DFT results

At the r²SCAN+rVV10 level, the (100) NaOsO3 surface (space group Pnma, orthorhombic) (film 8.0 angstroms in thickness) (remark: doubtful: it includes the strain energy of another functional's geometry) shows a γ_surf of 1.57 J m⁻².

According to PET-OMat-S (machine-learned potential), the (11-20) Zr2Sn surface (space group P63/mmc, hexagonal) (film 10.0 angstroms in thickness) has a γ_surf of 1.22 J m⁻².

According to PET-OMat-S (machine-learned potential), the (110) surface of Ni4Cu (space group I4/m) (7.8 Å film) has a γ_surf of 2.56 J m⁻².

According to DFT-LDA, the (101) Ag9Cu surface (space group P4/mmm, tetragonal) (film 11.3 angstroms in thickness) (remark: doubtful: it includes the strain energy of another functional's geometry) has a γ_surf of 1.39 J m⁻².

At the r2SCAN meta-GGA level, the (010) ZnBi2F8 surface (space group C2/m, monoclinic) (film 11.0 angstroms in thickness) shows a γ_surf of 0.44 J m⁻².

According to DFT-LDA, the (010) PbSnS2 surface (space group C2/m, monoclinic) (film 4.1 angstroms in thickness) (remark: doubtful: it includes the strain energy of another functional's geometry) has a γ_surf of 0.32 J m⁻².

According to DFT-LDA, the (010) ordered Cd0.75Zn0.25Se0.75Te0.25 surface (space group Cm, monoclinic) (film 10.7 angstroms in thickness) (remark: doubtful: it includes the strain energy of another functional's geometry) has a γ_surf of 0.34 J m⁻².

At the DFT (PBEsol) level, the (010) surface of Y6Bi3TeSe2 (space group C2/m) (6.4 Å film) shows a γ_surf of 1.04 J m⁻².

According to r2SCAN meta-GGA, the (001) TiVSn surface (space group I4/mmm, tetragonal) (film 7.1 angstroms in thickness) has a γ_surf of 0.91 J m⁻².

At the HSE06 hybrid DFT level, the (110) Hf2ZnIn surface (space group P4/mmm, tetragonal) (film 6.4 angstroms in thickness) (remark: doubtful: it includes the strain energy of another functional's geometry) shows a γ_surf of 1.55 J m⁻².

According to HSE06 hybrid DFT, the (001) pyrite-type GeN2 surface (space group Pa-3, cubic) (film 9.4 angstroms in thickness) has a γ_surf of 1.83 J m⁻².

According to DFT (PBEsol), the (110) ordered Ta0.5Nb0.5Ge2 surface (space group C2/m, monoclinic) (film 9.4 angstroms in thickness) has a γ_surf of 1.88 J m⁻².

According to DFT (PBEsol), the (11-20) InAlBP3 surface (space group P3m1, trigonal) (film 5.6 angstroms in thickness) has a γ_surf of 0.42 J m⁻².

According to HSE06 hybrid DFT, the (100) Hf2PtSi2 surface (space group P4/mbm, tetragonal) (film 6.3 angstroms in thickness) (remark: doubtful: it includes the strain energy of another functional's geometry) has a γ_surf of 1.97 J m⁻².

According to MACE-MPA-0 (machine-learned potential), the (110) Y3PdZn2 surface (space group P4/mmm, tetragonal) (film 5.0 angstroms in thickness) has a γ_surf of 0.95 J m⁻².

According to HSE06 hybrid DFT, the (010) facet of KTaO3 (KTO) (space group C2/c, monoclinic) (film 10.6 angstroms in thickness) has a γ_surf of 0.60 J m⁻².

At the r2SCAN meta-GGA level, the (001) AuAsTe surface (space group Pnma, orthorhombic) (film 8.6 angstroms in thickness) (remark: doubtful: it includes the strain energy of another functional's geometry) shows a γ_surf of 0.64 J m⁻².

According to r²SCAN+rVV10, the (100) surface of LiYS2 (space group I41/amd) (10.8 Å film) has a γ_surf of 0.64 J m⁻².

According to MACE-MPA-0 (machine-learned potential), the (11-20) K2AgAuTe2 surface (space group P-6m2, hexagonal) (film 9.4 angstroms in thickness) has a γ_surf of 0.27 J m⁻².

According to vdW-DF-C09, the (11-20) V2IrC surface (space group P63/mmc, hexagonal) (film 7.1 angstroms in thickness) (remark: doubtful: it includes the strain energy of another functional's geometry) has a γ_surf of 3.83 J m⁻².

At the r2SCAN meta-GGA level, the (11-20) ordered InP0.25As0.25Sb0.5 surface (space group P3m1, trigonal) (film 11.0 angstroms in thickness) shows a γ_surf of 0.38 J m⁻².

At the r²SCAN+rVV10 level, the (010) ordered In0.5GaAl0.5O3 surface (space group C2/c, monoclinic) (film 9.0 angstroms in thickness) (remark: doubtful: it includes the strain energy of another functional's geometry) shows a γ_surf of 1.54 J m⁻².

According to DFT (PBEsol), the (101) MgSc5Ir4 surface (space group P4/mmm, tetragonal) (film 12.3 angstroms in thickness) has a γ_surf of 2.17 J m⁻².

According to HSE06 hybrid DFT, the (10-10) surface of SrPt3Si2 (space group P63/mmc) (3.6 Å film) (remark: doubtful: it includes the strain energy of another functional's geometry) has a γ_surf of 1.59 J m⁻².

According to EAM (force field), the (11-20) NiAgCu5 surface (space group R3m, rhombohedral) (film 5.2 angstroms in thickness) has a γ_surf of 1.52 J m⁻².

At the HSE06 hybrid DFT level, the (11-20) YScPd4Sn2 surface (space group R-3m, rhombohedral) (film 9.3 angstroms in thickness) (remark: doubtful: it includes the strain energy of another functional's geometry) shows a γ_surf of 1.19 J m⁻².

At the r²SCAN+SOC level, the (100) In4GeS3 surface (space group Pmmn, orthorhombic) (film 5.5 angstroms in thickness) (remark: doubtful: it includes the strain energy of another functional's geometry) shows a γ_surf of 0.26 J m⁻².

According to HSE06 hybrid DFT, the (010) CuHgSI surface (space group Pna21, orthorhombic) (film 12.5 angstroms in thickness) has a γ_surf of 0.21 J m⁻².

At the r²SCAN+rVV10 level, the (11-20) surface of HgSnBi2 (space group R-3m) (4.4 Å film) (remark: doubtful: it includes the strain energy of another functional's geometry) shows a γ_surf of 0.39 J m⁻².

According to PET-OMAD-S (machine-learned potential), the (110) Ta5Mo4Pt surface (space group P4/mmm, tetragonal) (film 4.6 angstroms in thickness) has a γ_surf of 2.64 J m⁻².

At the PET-MAD-S 1.6 (machine-learned potential) level, the (100) AgAl surface (space group C2/m, monoclinic) (film 8.2 angstroms in thickness) shows a γ_surf of 1.11 J m⁻².

According to PET-MAD-S 1.6 (machine-learned potential), the (010) ordered Cd0.8Hg0.2S0.8Se0.2 surface (space group Imm2, orthorhombic) (film 8.3 angstroms in thickness) has a γ_surf of 0.38 J m⁻².